First-principles data

* monoclinic NaGdSiS₄ (space group P2₁, monoclinic): DFT (r2SCAN) d_NN(Si–S) 2.09 Å, d_NN(Gd–S) 2.77 Å, d_NN(Na–S) 2.90 Å
* monoclinic Rb₂MgZn₂S₄ (space group C2/m, monoclinic): DFT (r2SCAN) d_NN(Zn–S) 2.28 Å, d_NN(Mg–S) 2.60 Å, d_NN(Rb–S) 3.39 Å
* tetragonal Fe₂RhIr (space group P4/mmm, tetragonal): DFT (r2SCAN) d_NN(Fe–Ir) 2.58 Å, d_NN(Fe–Rh) 2.58 Å
* Na2InSnCl5 (space group Cmc21): r²SCAN+rVV10 d_NN(Sn–Cl) 2.60 Å, d_NN(Na–Cl) 2.71 Å, d_NN(In–Cl) 2.97 Å
* monoclinic La₆Ru₂In (space group C2/m, monoclinic): DFT (r2SCAN) d_NN(La–Ru) 2.43 Å, d_NN(La–In) 3.32 Å
* orthorhombic Ta₃V₃B₄ (space group Amm2, orthorhombic): DFT (r2SCAN) shortest B–B distance 1.80 Å, d_NN(V–B) 2.34 Å, d_NN(Ta–B) 2.39 Å
* CsCdRhBr6 (space group P312): r²SCAN+rVV10 d_NN(Rh–Br) 2.49 Å, d_NN(Cd–Br) 2.76 Å, d_NN(Cs–Br) 3.55 Å
* Zn3Fe8GaO16 (space group Pm): r²SCAN+U d_NN(Ga–O) 1.86 Å, d_NN(Zn–O) 1.94 Å, d_NN(Fe–O) 1.97 Å
* Bi24V2O41 (space group P222): DFT (r2SCAN) d_NN(V–O) 1.72 Å, d_NN(Bi–O) 2.08 Å
* orthorhombic Y₆Pt₅Au (space group Cmmm, orthorhombic): DFT (r2SCAN) d_NN(Y–Pt) 3.00 Å, d_NN(Y–Au) 3.05 Å
* monoclinic Rb₂(PF₆)F₂ (space group C2/m, monoclinic): DFT (r2SCAN) d_NN(P–F) 1.61 Å, shortest F–F distance 1.98 Å, d_NN(Rb–F) 2.68 Å
* orthorhombic Hf₄AgIn (space group Cmmm, orthorhombic): DFT (r2SCAN) shortest Hf–Hf distance 3.06 Å, d_NN(Ag–In) 3.07 Å
* tetragonal Cs₂ReI₂Cl₄ (space group I4/mmm, tetragonal): r²SCAN+rVV10 d_NN(Re–Cl) 2.37 Å, d_NN(Re–I) 2.74 Å, d_NN(Cs–Cl) 3.72 Å
* rhombohedral CaZr₄Se₈ (space group R3̄m, rhombohedral): r²SCAN+rVV10 d_NN(Zr–Se) 2.68 Å, d_NN(Ca–Se) 2.85 Å
* tetragonal Ba₆Bi₄O (space group P4/mnc, tetragonal): r²SCAN+rVV10 d_NN(Ba–O) 2.41 Å, shortest Bi–Bi distance 3.53 Å
* K2CoAgH6 (space group P-3m1): DFT (r2SCAN) d_NN(Co–H) 1.56 Å, d_NN(Ag–H) 2.11 Å, d_NN(K–H) 2.77 Å
* Zr3Ni2Ge4 (space group C2/m): DFT (r2SCAN) d_NN(Ni–Ge) 2.31 Å, d_NN(Zr–Ni) 2.79 Å, d_NN(Zr–Ge) 2.82 Å
* K3Mg2PdF9 (space group P-3m1): DFT (r2SCAN) d_NN(Mg–F) 1.98 Å, d_NN(Pd–F) 2.16 Å, d_NN(K–F) 2.86 Å
* rhombohedral Rb₄Ce₃SbSe₈ (space group R3̄m, rhombohedral): r²SCAN+rVV10 d_NN(Sb–Se) 2.93 Å, d_NN(Ce–Se) 2.98 Å, d_NN(Rb–Se) 3.43 Å
* orthorhombic Ni₅Rh₆Cu (space group Immm, orthorhombic): DFT (r2SCAN) d_NN(Ni–Rh) 2.56 Å, shortest Ni–Ni distance 2.57 Å, d_NN(Rh–Cu) 2.60 Å
* monoclinic Ag₅In₆ (space group C2/m, monoclinic): DFT (r2SCAN) shortest Ag–Ag distance 2.89 Å, d_NN(Ag–In) 2.89 Å
* tetragonal MgZr₂Au₃ (space group P4/mmm, tetragonal): DFT (r2SCAN) d_NN(Mg–Au) 2.84 Å, d_NN(Zr–Au) 2.97 Å
* triclinic C₆H₁₅Cl₃N₃P₃ (space group P1̄, triclinic): r²SCAN+rVV10 d_NN(C–H) 1.09 Å, d_NN(C–N) 1.49 Å, d_NN(P–N) 1.68 Å, d_NN(P–Cl) 2.15 Å
* trigonal Au₄In₃Sn₂Sb (space group P3m1, trigonal): DFT (r2SCAN) d_NN(Au–In) 2.78 Å, d_NN(Au–Sn) 2.79 Å, d_NN(Au–Sb) 2.98 Å
* triclinic C₂H₆PONSCl₂ (space group P1̄, triclinic): r²SCAN+rVV10 d_NN(C–H) 1.09 Å, d_NN(O–S) 1.45 Å, d_NN(N–S) 1.55 Å, d_NN(P–N) 1.62 Å, d_NN(P–Cl) 2.14 Å
* cubic Ba₃CaPd (space group Pm3̄m, cubic): DFT (r2SCAN) d_NN(Ba–Pd) 3.16 Å, d_NN(Ba–Ca) 4.47 Å
* cubic K₄MnNp₃O₁₂ (space group Im3̄m, cubic): DFT (r2SCAN) d_NN(Np–O) 1.97 Å, d_NN(Mn–O) 2.24 Å, d_NN(K–O) 2.97 Å
* Cs2GaTiI6 (space group Immm): r²SCAN+U+rVV10 d_NN(Ti–I) 2.82 Å, d_NN(Ga–I) 3.08 Å, d_NN(Cs–I) 4.17 Å
* triclinic Mn₄Fe₃Ga₂ (space group P1̄, triclinic): DFT (r2SCAN) shortest Fe–Fe distance 2.43 Å, d_NN(Fe–Ga) 2.55 Å, d_NN(Mn–Fe) 2.55 Å, d_NN(Mn–Ga) 2.59 Å
* tetragonal Ag₃Al₄ (space group I4mm, tetragonal): DFT (r2SCAN) d_NN(Ag–Al) 2.79 Å, shortest Al–Al distance 2.84 Å
* half-Heusler NiZnSb: DFT (r2SCAN) d_NN(Ni–Sb) 2.55 Å, d_NN(Ni–Zn) 2.55 Å
* monoclinic Ag₃Rh₂NpS₆ (space group C2/m, monoclinic): DFT (r2SCAN) d_NN(Rh–S) 2.40 Å, d_NN(Ag–S) 2.50 Å, d_NN(Np–S) 2.74 Å